Calculated properties

Compound & Symmetry & experiment & Theory & E_form [eV per atom] \\
\hline
PdYGe3 & P2/m & - & DFT (r2SCAN) & -0.6 \\
NbMoRu & P4/nmm & - & DFT (r2SCAN) & -0.1 \\
LiBaFeF6 & P312 & - & r2SCAN+U & -3.3 \\
NpAgCsSe3 & Cmcm & - & r2SCAN+rVV10 & -1.4 \\
Na2CaMnAl2P2O10H2F4 & P-1 & - & r2SCAN+U & -2.9 \\
WV2Se6 & C2/m & - & r2SCAN+rVV10 & -0.7 \\
Mn6CaGe6 & P6/mmm & - & DFT (r2SCAN) & -0.2 \\
VCrC & P21/c & - & DFT (r2SCAN) & -0.3 \\
Al2ZnCu5 & I4/mmm & - & DFT (r2SCAN) & -0.2 \\
Sn4CuPt2 & R-3m & - & DFT (r2SCAN) & -0.4 \\
Co2FeMgC & C2/m & - & DFT (r2SCAN) & 0.1 \\
Ni2TaB4 & Immm & - & DFT (r2SCAN) & -0.4 \\
AuCeO & P4/nmm & - & DFT (r2SCAN) & -2.4 \\
SrPb2SnCl8 & Pmmm & - & r2SCAN+rVV10 & -1.7 \\
Y2SeS & R3m & - & DFT (r2SCAN) & -2.2 \\
HfHo2Cs2S6 & C2/m & - & r2SCAN+rVV10 & -2.1 \\
ZrCr2Tl3Se6 & C2/m & - & r2SCAN+rVV10 & -0.9 \\
Bi4PtPdSr2 & Amm2 & - & r2SCAN+rVV10 & -0.6 \\
SnSc4AsSe2 & P2/m & - & DFT (r2SCAN) & -1.5 \\
molybdenum(V) fluoride & Pbcm & MoF5 (monoclinic, C2/m): formation enthalpy -1387.4 kJ/mol, or -2.3966 eV/atom (298 K) & r2SCAN+U+rVV10 & -2.6 \\
Ag2CuSr2 & C2/m & - & DFT (r2SCAN) & -0.2 \\
Pb2Cm2O7 & Fd-3m & - & DFT (r2SCAN) & -2.2 \\
Rb2SrC2O6 & R-3m & - & DFT (r2SCAN) & -2.1 \\
PtAgB & R-3m & - & DFT (r2SCAN) & -0.1 \\